## ordered In$_{0.5}$Ga$_{0.5}$Se in P3m1, trigonal, 2D sheet, layer count 1
vdW-DF-C09 results
remark: doubtful
conduction band minimum below the vacuum level: 4.25 eV

## LaCuOSe in P4/nmm, tetragonal, (100) facet, film 6.0 angstroms in thickness
PBE results
conduction band minimum below the vacuum level: 2.19 eV

## Si in Ia-3, (110) surface, 7.1 Å film, hydrogen-capped
r2SCAN results
conduction band minimum below the vacuum level: 3.51 eV

## Cu2O in Pn-3m, (111) surface, 9.9 Å film
HSE06 results
conduction band minimum below the vacuum level: 3.92 eV
experiment: Cu2O (cuprite, Pn-3m): electron affinity = 3.1 eV (300 K, approximate)

## ordered K$_{0.5}$Na$_{0.5}$F in R$\bar{3}$m, rhombohedral, (11$\bar{2}$0) facet, film 5.2 angstroms in thickness
PBEsol results
conduction band minimum below the vacuum level: 1.11 eV

## HfSiO$_4$ in Cmmm, orthorhombic, (010) facet, film 12.9 angstroms in thickness
r2SCAN results
conduction band minimum below the vacuum level: 5.37 eV

## ordered Sn$_{0.5}$Ge$_{0.5}$ in Pmna, orthorhombic, (100) facet, H-terminated 6.4 Å slab
PBEsol results
conduction band minimum below the vacuum level: 3.79 eV

## ordered In$_{0.5}$Ga$_{0.5}$N in P3m1, trigonal, (11$\bar{2}$0) facet, film 10.1 angstroms in thickness
r2SCAN+rVV10 results
conduction band minimum below the vacuum level: 4.57 eV

## (010)-oriented orthorhombic As4 Na4 Sb1 V1 surface in No. 23, 7.0 Å film
PBE results
conduction band minimum below the vacuum level: 3.46 eV

## Sb2Se2Te in R-3m, sheet, 1 layer
r2SCAN+rVV10 results
conduction band minimum below the vacuum level: 4.52 eV

## HfSnO$_4$ in Cmmm, orthorhombic, (010) facet, film 10.4 angstroms in thickness
PBEsol results
conduction band minimum below the vacuum level: 5.86 eV

## KNaTe in Pnma, orthorhombic, (001) facet, film 4.6 angstroms in thickness
r2SCAN results
conduction band minimum below the vacuum level: 0.93 eV

## CuBiOTe in P4/nmm, tetragonal, (100) facet, film 4.1 angstroms in thickness
r2SCAN results
conduction band minimum below the vacuum level: 3.80 eV

## β-BaZn2As2 in I4/mmm, (101) surface, 3.9 Å film
AM05 results
conduction band minimum below the vacuum level: 2.93 eV

## HfSiC$_2$ in P3m1, trigonal, (11$\bar{2}$0) facet, film 8.3 angstroms in thickness
PBE results
conduction band minimum below the vacuum level: 2.88 eV

## high-temperature clinoenstatite (MgSiO$_3$), (001) facet, film 7.4 angstroms in thickness
HSE06@PBE results
conduction band minimum below the vacuum level: 2.40 eV

## ordered InSb$_3$Se$_3$Te$_{0.5}$S$_{2.5}$, 2D sheet
PBEsol results
remark: doubtful
conduction band minimum below the vacuum level: 4.54 eV

## ordered ZnSe$_{0.5}$Te$_{0.5}$ in P3m1, trigonal, (11$\bar{2}$0) facet, film 8.3 angstroms in thickness
PW91 results
conduction band minimum below the vacuum level: 3.50 eV

## 3R-MoS2 in R3m, sheet, 1 layer
PBE results
conduction band minimum below the vacuum level: 4.05 eV
experiment: MoS2 (P63/mmc): electron affinity = 4 eV

## rutile CrO$_2$, (001) facet, film 5.8 angstroms in thickness
r2SCAN results
conduction band minimum below the vacuum level: 5.71 eV

## 2H-WSSe, 2D sheet, 2-layer
rev-vdW-DF2 results
remark: doubtful
conduction band minimum below the vacuum level: 3.44 eV

## rocksalt AgCl in Fm$\bar{3}$m, cubic, (001) facet, film 5.4 angstroms in thickness
PW91 results
conduction band minimum below the vacuum level: 4.33 eV
experiment: AgCl (Fm-3m): electron affinity = 3 eV

## In4GaP4As in Cm, (010) surface, 6.2 Å film
HSE06@PBE results
conduction band minimum below the vacuum level: 4.47 eV

## orthorhombic ZnGeN2 in Pna21, (010) surface, 9.7 Å film
HSE06@PBE results
conduction band minimum below the vacuum level: 4.14 eV

## PbO in P4/nmm, tetragonal, 2D sheet, 3-layer
r2SCAN+rVV10 results
conduction band minimum below the vacuum level: 2.49 eV

## In2AlSb2As in P3m1, (11-20) surface, 4.4 Å film
PBEsol results
conduction band minimum below the vacuum level: 3.72 eV

## KO3Cl phase II in R3m, (11-20) surface, 17.1 Å film
LDA results
conduction band minimum below the vacuum level: 1.26 eV

## rock-salt LiCl in Fm-3m, (001) surface, 12.7 Å film
PBEsol results
conduction band minimum below the vacuum level: 1.14 eV

## ordered Ge$_{0.5}$Si$_{0.5}$O$_2$ in P$\bar{4}$2$_1$m, tetragonal, (100) facet, film 8.7 angstroms in thickness
revPBE results
conduction band minimum below the vacuum level: 5.38 eV

## Bi$_2$SbAsSeTe$_5$ in Pm, monoclinic, 2D sheet, 2-layer
r2SCAN+rVV10 results
remark: doubtful
conduction band minimum below the vacuum level: 4.53 eV

## Sn2GeSi in P3m1, (11-20) surface, 4.3 Å film, hydrogen-capped
PBE results
conduction band minimum below the vacuum level: 3.15 eV

## Ta$_2$O$_5$ in Pmmn, orthorhombic, (010) facet, film 13.0 angstroms in thickness
PBE results
conduction band minimum below the vacuum level: 4.60 eV
experiment: Ta2O5 (phase not stated): electron affinity = 3.2 eV